Calculations on BaSrPdH6 in Aea2 with r2SCAN yield a density of 4.75 g cm⁻³ and a cohesive energy per atom of 3.01 eV per atom.
Calculations on HgZn2FeS4 in P-4m2 with r2SCAN yield a density of 5.10 g cm⁻³, an energy above the convex hull of competing phases of 46 meV per atom and a cohesive energy per atom of 3.13 eV per atom.
Calculations on Mn2Ni3AuIn2 in P-4m2 with r2SCAN yield a density of 10.04 g cm⁻³, a cohesive energy per atom of 3.77 eV per atom and a D(E_F) of 0.419 per eV per atom.
With r²SCAN+rVV10, we obtain for CsBaBiSnTe5 in Cmc2_1 a density of 5.74 g cm⁻³, an energy above the convex hull of competing phases of 25 meV per atom and a cohesive energy per atom of 3.25 eV per atom.
With r²SCAN+rVV10, we obtain for rhombohedral perovskite BiAlO3 a density of 8.59 g cm⁻³, an energy above the convex hull of competing phases of 29 meV per atom and a cohesive energy per atom of 5.29 eV per atom. Measurements on it find a density of 8.201 g/cm³ (perovskite, from unit-cell volume).
With r2SCAN, we obtain for Li3AlO3 in P-31m a density of 2.76 g cm⁻³, an energy above the convex hull of competing phases of 193 meV per atom and a cohesive energy per atom of 4.77 eV per atom.
Calculations on LiNiBe5 in P-6m2 with r2SCAN yield a density of 3.01 g cm⁻³, a cohesive energy per atom of 3.69 eV per atom and a D(E_F) of 0.206 per eV per atom.
With PBE, we obtain for inverse perovskite Ti3InN a density of 6.11 g cm⁻³, a cohesive energy per atom of 5.55 eV per atom and a D(E_F) of 0.98 per eV per atom. Experimentally, it has a density of 6.15 g/cm³ (cubic, X-ray density).
Calculations on CuFe3O6 in C2 with r2SCAN yield a density of 5.15 g cm⁻³, an energy above the convex hull of competing phases of 47 meV per atom and a cohesive energy per atom of 4.87 eV per atom.
Calculations on Ti3Fe9Si4 in Cmmm with r2SCAN yield a density of 7.09 g cm⁻³, a cohesive energy per atom of 5.08 eV per atom and a D(E_F) of 0.18 per eV per atom.
With r²SCAN+rVV10, we obtain for KSrSb in P6_3/mmc a density of 3.97 g cm⁻³, an energy above the convex hull of competing phases of -55 meV per atom and a cohesive energy per atom of 2.88 eV per atom.
Calculations on CsKSe in Pnma with r²SCAN+rVV10 yield a density of 3.70 g cm⁻³ and a cohesive energy per atom of 2.81 eV per atom.
Calculations on BaSr2Cu3P3 in P-62m with r²SCAN+rVV10 yield a density of 5.15 g cm⁻³, an energy above the convex hull of competing phases of 24 meV per atom and a cohesive energy per atom of 4.16 eV per atom.
Calculations on LuYCl6 in Amm2 with r2SCAN yield a density of 4.03 g cm⁻³, an energy above the convex hull of competing phases of 33 meV per atom and a cohesive energy per atom of 4.59 eV per atom.
With PBE, we obtain for Y3Cu2 in P4/mbm a density of 5.54 g cm⁻³, an energy above the convex hull of competing phases of 52 meV per atom, a cohesive energy per atom of 4.09 eV per atom and a D(E_F) of 1.48 per eV per atom.
With r2SCAN, we obtain for CrTi3N3 in P4/mmm a density of 5.46 g cm⁻³, a cohesive energy per atom of 6.17 eV per atom and a D(E_F) of 0.316 per eV per atom.
Calculations on MnCrSe2 in P-3m1 with PBE yield a density of 5.99 g cm⁻³, an energy above the convex hull of competing phases of 102 meV per atom, a cohesive energy per atom of 3.67 eV per atom and a D(E_F) of 0.59 per eV per atom.
With r2SCAN, we obtain for TlTiF4 in P4/mmm a density of 5.40 g cm⁻³, an energy above the convex hull of competing phases of 37 meV per atom and a cohesive energy per atom of 4.80 eV per atom.
With r2SCAN, we obtain for BaSrZnWO6 in F-43m a density of 7.29 g cm⁻³, an energy above the convex hull of competing phases of 13 meV per atom and a cohesive energy per atom of 5.73 eV per atom.
With r²SCAN+U, we obtain for FeThBr6 in C2/c a density of 4.58 g cm⁻³ and an energy above the convex hull of competing phases of 29 meV per atom.
With PBE, we obtain for ErCu4Cd in F-43m a density of 9.51 g cm⁻³, an energy above the convex hull of competing phases of -61 meV per atom and a D(E_F) of 0.47 per eV per atom.
Calculations on silicane (SiH) in P-3m1 with r2SCAN yield a density of 1.39 g cm⁻³, an energy above the convex hull of competing phases of 38 meV per atom and a cohesive energy per atom of 3.47 eV per atom.
Calculations on NbSiSe4Br4 in P-1 with r²SCAN+rVV10 yield a density of 4.17 g cm⁻³, an energy above the convex hull of competing phases of 38 meV per atom and a cohesive energy per atom of 3.56 eV per atom.
Calculations on Cu2Sb in Fm-3m with r²SCAN+rVV10 yield a density of 7.69 g cm⁻³, an energy above the convex hull of competing phases of 162 meV per atom, a cohesive energy per atom of 3.51 eV per atom and a D(E_F) of 0.35 per eV per atom. As measured, Cu2Sb (P4/nmm) has a density of 8.339 g/cm³.
Calculations on BiCuF6 in R-3m with r2SCAN yield a density of 6.97 g cm⁻³ and a cohesive energy per atom of 3.47 eV per atom.
With r²SCAN+rVV10, we obtain for Cs2Tl2IrO4 in C2/m a density of 7.66 g cm⁻³, an energy above the convex hull of competing phases of 50 meV per atom and a cohesive energy per atom of 3.88 eV per atom.
With PBE, we obtain for Sc3TlB in Pm-3m a density of 5.64 g cm⁻³, an energy above the convex hull of competing phases of 60 meV per atom, a cohesive energy per atom of 4.48 eV per atom and a D(E_F) of 0.96 per eV per atom.
With r²SCAN+rVV10, we obtain for Rb2MnS2 in Ibam a density of 3.36 g cm⁻³, an energy above the convex hull of competing phases of -38 meV per atom and a cohesive energy per atom of 3.59 eV per atom.
Calculations on Ca2CdN2 in I4/mmm with r²SCAN+rVV10 yield a density of 4.33 g cm⁻³, an energy above the convex hull of competing phases of -3 meV per atom and a cohesive energy per atom of 3.80 eV per atom.
With r²SCAN+rVV10, we obtain for CsCd2Se3 in P4_12_12 a density of 5.12 g cm⁻³, an energy above the convex hull of competing phases of 68 meV per atom and a cohesive energy per atom of 2.77 eV per atom.
Calculations on Ba4NI4Br in I222 with r²SCAN+rVV10 yield a density of 4.57 g cm⁻³, an energy above the convex hull of competing phases of 34 meV per atom and a cohesive energy per atom of 3.97 eV per atom.
Calculations on ordered Hg0.25Cd0.75Te in P-43m with r²SCAN+rVV10 yield a density of 6.28 g cm⁻³, an energy above the convex hull of competing phases of 4 meV per atom and a cohesive energy per atom of 2.27 eV per atom.